KMgBi (P4/nmm, No. 129) was studied in r²SCAN+rVV10, where its distance to the next valence band equals 0.00 eV.